compound; case; method; remark; mean initial-state O 1s binding-energy shift (relative to the same atoms without the defect) [eV]
a-InGaZnO₄ (low density, 5.24 g/cc); "11 O atoms (those within 4 Å of the defect) at interstitial H (charge -1; as H on metal; nearest metals In at 1.7 Å, Ga at 2.7 Å, Zn at 3.0 Å, Zn at 3.3 Å and Ga at 3.5 Å)"; r2SCAN; "not checked against measurements; a learned potential made the glass; usually not the lowest form at this charge; without the cell's charged background, about 0.2 eV higher per unit of positive charge"; -0.05